Computed values

According to rev-vdW-DF2//r2SCAN+rVV10, the reaction H(g) + F* → HF(g) (abstraction by a radical) at a surface C atom on otherwise H-covered diamond(111) (a neighbouring C bears H, 0.88 nm² cell) (remark: not checked against measurements) has an adsorption energy before reaction, E(adsorbed) − E(separated) of -0.04 eV, an energy of the separated products relative to the separated reactants of -0.92 eV, a product-complex energy relative to the separated reactants (products adsorbed, not yet desorbed) of -0.96 eV and an energy of desorption of the gaseous product of 0.03 eV.
According to r2SCAN, a Ga atom (with a share of the trapped electrons; neighbours O at 1.82, 1.88 and 1.90 Å; nearest metal In at 2.58 Å; 1.65 Å from the defect) at an O vacancy with one H 3.6 Å away (charge -1; as H on metal; the missing O was bonded to 1 In and 2 Ga; the metals nearest to the vacant site are In at 1.5 Å, Ga at 1.7 Å, In at 2.5 Å, Ga at 3.0 Å and Ga at 3.3 Å) in amorphous In-Ga mixed oxide with a molar In-to-Ga ratio of 1:2 (remark: such values missed their lab check; a learned potential made the glass; metals trap two of the electrons, and in HSE06 such forms are almost never as stable as charge +1) has a C_Q (e²qQ/h) of ⁷¹Ga of -21.7 MHz and an EFG tensor asymmetry of 0.30.
According to LAK on r2SCAN geometries, a Ga atom (neighbours O at 1.81, 1.92, 1.97 and 2.05 Å; H at 1.70 Å; nearest metal Ga at 3.01 Å; 1.7 Å from the defect) at an O vacancy holding one H (charge 0; as H on metal; the missing O was bonded to 3 Ga; nearest metals Ga at 1.9 Å, Ga at 2.2 Å, Ga at 2.3 Å, Ga at 3.0 Å and Ga at 3.5 Å) in glassy Ga2O3 (remark: not checked against measurements; a learned potential made the glass; the isotropic part lacks core polarization; this form is never the stable one in HSE06) has an isotropic ⁶⁹Ga hyperfine interaction A_iso of 179 MHz, a principal ⁶⁹Ga hyperfine coupling constant of smallest magnitude of 170 MHz, a gallium-69 principal hyperfine parameter A of intermediate magnitude of 171 MHz and a ⁶⁹Ga HFC tensor principal value of greatest magnitude of 195 MHz.
According to r2SCAN+rVV10//rev-vdW-DF2, the reaction 1/2 [CoCl2]2(g) + Si2Cl6(g) → Co(s) + 2 SiCl4(g) (remark: this method missed its lab check, putting depositions too far uphill) has an electronic reaction energy ΔE_r of -1.92 eV, a thermodynamic driving force as ΔG of reaction at 200 °C, each gas at 1 bar of -1.98 eV, a thermodynamic driving force as ΔG of reaction at 300 °C, each gas at 1 bar of -1.99 eV and a thermodynamic driving force as ΔG of reaction at 400 °C, each gas at 1 bar of -1.99 eV.
At the DD-RSH-CAM level, phosphorus incorporated on the bismuth sublattice (P_Bi) in BiSbTe3 [P2/m] (ordered alloy) shows a d_NN(P–Te) at q = 0 of 2.58 angstrom and a distance of the P atom from the lattice site, charge 0 of 0.15 angstrom.
At the HSE06-D3(BJ)//r2SCAN+rVV10 level, the reaction Sn(CH3)3* + F* → Sn vacancy + SnF(CH3)3(g) at a top Sn atom (originally bonded to 5 O and 1 F) on SnO2(110) (rutile, fluorinated, F coverage 9.3 nm⁻²) (1.29 nm² slab cell) (remark: not checked against measurements; a state may be metastable; sensitive to the slab's thickness) shows a desorption energy of the volatile etch product of 2.51 eV.
According to r2SCAN + transition-state theory, interstitial H in amorphous In-Ga-Zn oxide (In:Ga:Zn = 1:1:4) (156-atom sample no. 2) (remark: a learned potential made the glass; not checked against measurements) has a ratio of proton to deuteron diffusivity at 100 °C of 1.4 and a ratio of proton to deuteron diffusivity at 200 °C of 1.4.
According to rev-vdW-DF2, the bond-breaking step CFO* → CF* + O* on oxygen-precovered ruthenium (0001), 9.8 O nm⁻² (slab cell with a surface area of 1.02 nm²) (remark: this method missed its lab check on clean surfaces' barriers; the barrier may be too high, as the path starts above the reactants' lowest state; the layer rearranges into a higher form than its reference, and a lower one may exist) has an activation energy (E_a) relative to the adsorbed reactant state of 1.65 eV, a reverse E_a relative to isolated adsorbed products of 1.56 eV and a transition-state energy relative to that on the clean surface, both referenced to the gas phase of 1.08 eV.
According to r2SCAN, an O atom (bonded to 2 In and 1 Zn; 3.23 Å from the defect) at an O vacancy holding one H (charge +1; as H on metal; the missing O was bonded to 2 In and 1 Ga; nearest metals Ga at 1.8 Å, In at 2.1 Å, In at 2.6 Å, In at 3.2 Å and In at 3.7 Å) in amorphous In-Ga-Zn-O (In:Ga:Zn = 3:1:1) (remark: such values missed their lab check; a learned potential made the glass; the sign means little, as η is near 1) has a ¹⁷O quadrupole coupling C_Q (eQV_zz/h) of 5.10 MHz and an EFG tensor asymmetry of 0.99.
According to harmonic transition-state theory on rev-vdW-DF2, the reaction CH3CH(CH3)OH* → CH3CH(CH2)OH* + H* on Mo(110) precovered with 10.7 F per nm² (1.12 nm² cell) (remark: this method missed its lab check on clean surfaces' barriers; the layer has a lower arrangement that the search missed; the layer rearranges into a higher form than its reference, and a lower one may exist; may be too fast, as any rise to the separated fragments isn't counted) has a lg(k_fwd/s⁻¹) at 200 °C of 0.6, a lg(k_fwd/s⁻¹) at 300 °C of 2.7 and a lg(k_fwd/s⁻¹) at 400 °C of 4.1.
At the r2SCAN+rVV10 level, the band of the symmetric C-H stretch of CH3 bonded to Si (5 modes per cell) at the reacting site after the step O-H* + SiMe3(NMe2) → O-SiMe3* + HNMe2 on TMS-functionalized SiO2(101) (α-cristobalite, 2.4 OTMS and 2.4 OH per nm²) (1.6 nm² per periodic cell) (remark: one of several forms of this termination; the product may have lower forms) shows a mean bond length ⟨r⟩ of the stretching bonds of 1.094 angstrom and a Cartesian force constant of the bonded pair projected onto the bond axis of 30.0 eV/Å².
According to r2SCAN on r2SCAN+rVV10 geometries, an N atom (bonded to 2 C and Hf) of intact adsorbed Hf(NEtMe)4 on bare AlN(10-10) (coverage 0.59 per nm²) (remark: partly dissociated, with a bond stretched by over 18%; at best metastable, as a reacted form is lower) has an atoms-in-molecules (AIM) charge on N in the ground state of -1.27 e, an atoms-in-molecules (AIM) charge on N with the core vacancy present and its charge counted of -1.19 e and a core-hole-induced increase in the adsorbate's Bader electron count (overestimates CT) of 0.25.
According to r2SCAN+rVV10, the etch step (*Si)(*SiH)2Si• + Br2(g) → (*Si)(*SiH)2SiBr + Br(g) (the dangling bond taking Br from Br2) on Si(110) surface with each topmost Si atom bonded to one H atom (A_cell = 1.25 nm²) (remark: its k-points omit Γ, so the gap may be too wide) has a computed band gap of the thin slab before the reaction step, including surface states of 1.21 eV and a computed electronic band gap of the thin slab model at the end of the step, including surface states, with any evolved gas removed of 2.08 eV.
According to r2SCAN+rVV10, Sr-doped polar orthorhombic ZrO2 (Pca2₁) with Sr on 6.25% of cation sites and charge-compensating vacancies on 3.12% of O sites (polar-phase (111) in-plane lattice, ε_∥ = +2%, this phase in its lowest-energy epitaxial orientation, single quasirandom Zr30Sr2O62 supercell) (remark: the best-oriented polar phase is strongly distorted) has a volume per cation site of 34.92 Å3 and a mean in-plane stress (tensile positive) of 3.1 GPa.
According to r2SCAN, the O interstitial near the interfaces of a ZrO2/SiO2/Si(001) gate stack (2.4 Å into the amorphous SiO2 from interface 3, the second interface of SiO2 with ZrO2, bonded to 2 Si at charge 0, bonded to 2 Si at charge -2, Fermi level at the VBM of Si, against O2 molecules) (remark: one site in one model; not converged with the cell's size; not checked against measurements) has a formation energy of the -2 charge state of -1.36 eV.
According to rev-vdW-DF2, an ordered monolayer of the amine C6H7N (R-NH2 → RNH2*, R = phenyl) on adsorbate-free Pd(111) surface (2-molecule cell, 4.36 molecules/nm²) (remark: r2SCAN+rVV10's magnetism here may be an artefact; not every molecule is bonded to the surface) has an average number of bonds formed with the substrate of 0.5 per molecule and a bond distance between the adsorbate N and the surface Pd of 2.16 angstrom.
At the PBEsol on rescaled r2SCAN geometries level, a pair of substitutional Al and Co atoms on the Cu sublattice of Cu [Fm-3m] (4.38 Å pair in a 108-site cell, parent sites 4.37 Å apart, 2 host atoms common to both first shells) (remark: the same calculation in r2SCAN missed its lab check on indium's pairs in Cu and Ag) shows an E_bind (> 0 attractive, < 0 repulsive) of 0.030 eV.
According to HISS, In on Zn's site next to a vacancy of Zn in wurtzite ZnO [P63mc] (net spin 2 μB at charge +1 and 1 μB at charge 0) (remark: such values missed their lab check) has a vertical transition energy for radiative electron capture, initial charge state +1 of 1.41 eV, an E_abs for electron photoemission to the conduction band from q = 0 (vertical) of 3.41 eV and a vertical photoionisation energy for hole release from charge state +1 of 2.05 eV.
According to r2SCAN+rVV10 on rescaled r2SCAN geometries, interstitial carbon (C_i) in HfB2 [P6/mmm] (C at the most stable site, with 2 B neighbors, diamond reference) (remark: not checked against measurements) has an energy of solution ΔE_sol (ZPE not included) of 5.35 eV.
At the harmonic transition-state theory on rev-vdW-DF2 level, the fragmentation of surface-bound SiBrCH3 into CH3 and SiBr adsorbates on ZrSi2(021) (Si as the terminating layer, unit cell edges c < a < b) (remark: this method missed its lab check on barriers) shows a lg(k_fwd/s⁻¹) at 200 °C of -1.8, a lg(k_fwd/s⁻¹) at 300 °C of 0.7, a lg(k_fwd/s⁻¹) at 400 °C of 2.4 and a log10(k_rev/s⁻¹) at 300 °C, per site at unit coverages of -4.1.
At the PBEsol on r2SCAN geometries level, iridium diffusion via vacancies in Ti5Si3 [P63/mcm] (on the Ti sublattice, in a pair with one Ti vacancy) (remark: the same calculation in r2SCAN missed its lab check) shows an E_a for diffusion at constant c_v of 2.68 eV.
According to r2SCAN on HSE06 geometries, a fluorine–scandium defect pair (F_O–Sc_Zr) in monoclinic ZrO2 [P21/c] (charge +1, spin 1/2, on the O site with 3 Zr at a mean 2.09 Å, about C1 symmetry, nucleus: O with 3 Zr at 2.04 to 2.22 Å, 2.69 Å from the atom with the most spin) has a C_Q(¹⁷O) of -1.83 MHz and a Voronoi spin population of the atom of 0.086 electrons.
According to r2SCAN-D4/SMD//B3LYP-D4, the aqueous cleavage of the Si-O bond of SiF3-OSiH3 (a cluster model of SiO2) by F⁻ (no further explicit waters, etchant at 1 mol/L, associative path) (remark: this method missed its lab check; with so few waters the separated reactants lie too high, so the etchant seems too reactive) has a Gibbs energy change ΔG for forming the prereaction complex from the separated reactants at 25 °C of 14.0 kJ mol⁻¹, a Gibbs free energy of the intermediate (adduct) relative to the separated reactants at 25 °C of -120.9 kJ mol⁻¹ and a ΔG_PC relative to isolated reactants (T = 25 °C) of 21.7 kJ mol⁻¹.
At the DD-r2SCAN level, a magnesium–vacancy defect pair (Mg_Al–Vac_O) in rhombohedral LaAlO3 (ground-state configuration in each charge state) (remark: not checked against measurements) shows a transition level ε(0/1−) measured from the VBM of 4.69 eV.
According to r2SCAN, an O atom (bonded to 1 In and 2 Ga; 3.52 Å from the defect) at an O vacancy with one H 3.6 Å away (charge -1; as H on metal; the missing O was bonded to 2 In and 1 Ga; the metals nearest to the vacant site are Zn at 1.5 Å, In at 1.9 Å, Zn at 2.1 Å, Zn at 2.6 Å and Ga at 3.0 Å) in amorphous InGaZnO4 (cooled at 270 K/ps) (remark: such values missed their lab check; a learned potential made the glass; metals trap two of the electrons, and in HSE06 such forms are almost never as stable as charge +1; includes a lasting rearrangement of the glass) has a ¹⁷O quadrupole coupling C_Q (eQV_zz/h) of 3.22 MHz and an EFG tensor asymmetry of 0.38.
According to r2SCAN, Ge_As substitutional defect at a 90° Shockley partial with B core in BAs [F-43m] (Burgers vector 1/6⟨112⟩, line along ⟨110⟩, glide plane (111), core structure: glide set, with the double-period reconstruction, one defect per 13.5 Å of line) (remark: not checked against measurements; includes the potential of a charged line, which depends on the cell) has a core-site defect level (0/-1) above bulk E_v of 0.17 eV.
At the HSE06 level, C on B's site next to Si on B's site in h-BN [P63/mmc] (at the measured lattice, charge +1, spin 1/2, about C1 symmetry, nucleus: C with 3 N at 1.34 to 1.38 Å, part of the defect, 2.66 Å from the atom with the most spin) shows a ¹³C hyperfine A-tensor eigenvalue closest to zero of -0.45 MHz, an A(¹³C) principal value (second largest in magnitude) of -1.97 MHz, a largest-magnitude principal component of the carbon-13 HFC tensor of 9.74 MHz and a core-polarization correction to the ¹³C Fermi-contact hyperfine coupling of -4.51 MHz.
At the r2SCAN+rVV10 level, polar orthorhombic (Pca21) Hf0.5Zr0.5O2 with Ga on 3.12% of the cation sites, Sc on 3.12% of the cation sites and compensating vacancies on 1.56% of the O sites (stress-free, one quasi-random Hf15Zr15GaScO63 cell, single domain, axis 1 the long one and 3 along the polarization as counted from fluorite) (remark: not checked against measurements) shows a piezoelectric coefficient d33 of -1.8 pm/V, a piezoelectric coefficient d31 of -2.3 pm/V, a piezoelectric coefficient d32 of -2.4 pm/V, a piezoelectric coefficient d15 of -2.6 pm/V, a piezoelectric coefficient d24 of 9.4 pm/V and a piezoelectric strain coefficient d33,f of a laterally clamped film, along c of -3.29 pm/V.
According to PBEsol, the band of the bend of CH bonded to two C and Ru (mixed with the C-C stretch of CH bonded to two C and Ru; the 2nd highest in wavenumber of 4 such; one mode per cell) at the reacting site after the step N-H* + Ru(EtCp)(dmpd) → N-Ru(EtCp)* + Hdmpd (dmpd = 2,4-dimethylpentadienyl) on (0001)-oriented β-Si3N4 with 6.0 NH2 and 6.0 NH surface species per nm² (1.5 nm² per periodic cell) (remark: not checked against measurements; the product may have lower forms) has an infrared intensity I_⊥ (per cell, field perpendicular to the surface plane) of 0.2 km/mol.
According to r2SCAN, an extra Ni atom in borophosphosilicate glass with three B and two P to 14 Si (charge +1, mean over cells) (remark: the glass is a bond-switching model) has a Bader charge of Ni in the initial state of the migration of 0.79 e, a net spin moment at the start of migration of 1 μ_B, a d_NN(Ni) in the initial state of migration of 1.91 angstrom and an E_strain(IS) of the amorphous host, migration of 0.51 eV.
At the ωB97M-V/C-PCM//B3LYP-D4 level, aqueous-phase Ge–O bond scission by HF + H3O⁺ in the SiGe model cluster Ge(SiH3)3-OH (microsolvated by 3 additional H2O, c(preassociated etchant) = 1 mol/L, associative path) (remark: this method missed its lab check; no saddle was found, so a constrained structure stands in for it) shows an activation free energy ΔG‡ from the isolated reactants to TS1 at 25 °C (H transfer with formation of the Ge-F bond) of 29.7 kJ mol⁻¹.
At the LAK on r2SCAN geometries level, a Zn atom (bonded to 5 O at 1.98 to 2.20 Å) in amorphous In-Ga-Zn-O (In:Ga:Zn = 2:1:2) (undefected host, quenched structure no. 5) (remark: such values missed their lab check; a learned potential made the glass) shows an electric quadrupole interaction constant C_Q(⁶⁷Zn) of 19.6 MHz.